Crystal  Symmetry  Case  Theory  Remark  Surface energy [J/m^2]
(100) tetragonal MgZrRh surface  No. 129  13.0 Å thin film  r2SCAN-L  doubtful: it includes the strain energy of another functional's geometry  1.78
(101) tetragonal Mg<sub>4</sub>NbRh<sub>5</sub> surface  No. 123  12.2 Å thin film  rev-vdW-DF2  doubtful: it includes the strain energy of another functional's geometry  2.15
(110) monoclinic SrZrO<sub>3</sub> surface  No. 15  11.1 Å thin film  HSE12  doubtful: it includes the strain energy of another functional's geometry  1.62
(100) monoclinic HfZrCoAs surface  No. 11  9.9 Å thin film  DFT (PBEsol)  -  1.70
HfMn4As2  P42/mnm  (100) surface, 10.4 Å film  SevenNet-l3i5 (machine-learned potential)  -  1.43
V4Al5  I4/mmm  (001) surface, 7.1 Å film  PET-OMat-S (machine-learned potential)  -  1.74
Hf2GaN  R-3m  (11-20) surface, 9.5 Å film  r2SCAN+SOC  doubtful: it includes the strain energy of another functional's geometry  1.98
(100) monoclinic ScAu<sub>8</sub>Ag<sub>2</sub> surface  No. 12  21.4 Å thin film  DFT (PBEsol)  -  1.18
Mg4In5Ga  P4/mmm  (110) surface, 9.1 Å film  DFT (LDA)  doubtful: it includes the strain energy of another functional's geometry  0.69
(010) monoclinic Sr<sub>2</sub>FeNbO<sub>6</sub> surface  No. 14  8.3 Å thin film  r2SCAN+rVV10  not the ground state  1.46
(010) monoclinic Zr<sub>8</sub>CN<sub>2</sub> surface  No. 12  11.5 Å thin film  r2SCAN+D3(BJ)  -  2.26
(101) tetragonal TaV<sub>2</sub>W<sub>3</sub> surface  No. 123  11.8 Å thin film  r2SCAN+SOC  doubtful: it includes the strain energy of another functional's geometry  3.30
(110) tetragonal TaCuZn<sub>2</sub> surface  No. 99  4.0 Å thin film  hybrid DFT (HSE06)  doubtful: it includes the strain energy of another functional's geometry  1.60
(010) orthorhombic Sc<sub>3</sub>AlN<sub>4</sub> surface  No. 59  11.1 Å thin film  DFT (r2SCAN)  -  1.23
(10-10) hexagonal Zr<sub>3</sub>RhNi<sub>2</sub>Ga<sub>3</sub> surface  No. 189  17.9 Å thin film  DFT (r2SCAN)  -  2.28
Ir2Si  Fm-3m  (110) surface, 11.9 Å film  DFT (PBEsol)  -  2.35
(001) orthorhombic Au<sub>6</sub>CuAl<sub>2</sub> surface  No. 69  18.6 Å thin film  DFT (r2SCAN)  -  1.06
(010) monoclinic Ni<sub>2</sub>AuAgSn<sub>4</sub> surface  No. 12  8.2 Å thin film  BEEF-vdW  doubtful: it includes the strain energy of another functional's geometry  0.85
PdPtSb2  P-3m1  (10-10) surface, 10.7 Å film  PET-OMat-S (machine-learned potential)  -  0.58
(110) tetragonal V<sub>2</sub>MnRu<sub>3</sub> surface  No. 123  8.5 Å thin film  MACE-MPA-0 (machine-learned potential)  not the ground state  2.20
(0001) D024 ZrPd<sub>3</sub> surface  -  6.9 Å thin film  PET-OMAD-S (machine-learned potential)  -  1.73
CuGe2As3  Cc  (010) surface, 5.9 Å film  DFT (r2SCAN)  -  0.75
(100) tetragonal MoAl<sub>4</sub> surface  No. 87  6.5 Å thin film  HISS  doubtful: it includes the strain energy of another functional's geometry  2.08
Ti4Ru5Al  P4/mmm  (101) surface, 6.0 Å film  vdW-DF3-opt1  doubtful: it includes the strain energy of another functional's geometry  3.15
orthorhombic BeSiN2  Pna21  (100) surface, 10.0 Å film  BEEF-vdW  doubtful: it includes the strain energy of another functional's geometry  2.52
YbNi2Si2  I4/mmm  (100) surface, 7.8 Å film  DFT (PBEsol)  -  1.81
(101) scheelite LaNbO<sub>4</sub> surface  -  14.6 Å thin film  hybrid DFT (HSE06)  -  0.92
(0001) trigonal Cu<sub>3</sub>In<sub>2</sub> surface  No. 164  10.8 Å thin film  r2SCAN+rVV10  -  1.24
(10-10) rhombohedral GaBiTe<sub>2</sub> surface  No. 166  7.6 Å thin film  DFT (LDA)  doubtful: it includes the strain energy of another functional's geometry  0.50
(110) cubic LiScIrSb surface  No. 216  11.3 Å thin film  HISS  doubtful: it includes the strain energy of another functional's geometry  1.22
(11-20) trigonal Y<sub>3</sub>AsS<sub>2</sub> surface  No. 164  3.9 Å thin film  PET-MAD-S 1.6 (machine-learned potential)  -  1.23
(001) monoclinic TaNO surface  No. 12  12.8 Å thin film  optB88-vdW  doubtful: it includes the strain energy of another functional's geometry  1.28